First-principles data

Crystal, Symmetry, Case, Theory, ³⁵Cl quadrupole coupling constant [MHz], ∫(ρ↑ − ρ↓) dV over the atom's Voronoi cell [electrons]
4H-silicon carbide, "P6_3mc, no. 186", "vacancy–Cl defect pair (Vac_Si–Cl_C), 4H polytype, charge +1, spin 1, on the hexagonal site of Si and the quasi-cubic site of C, about Cs symmetry, nucleus: Cl with 3 Si at 2.26 to 2.29 Å, part of the defect, 3.05 Å from the atom with the most spin", r2SCAN on HSE06 geometries, 20.2, 0.021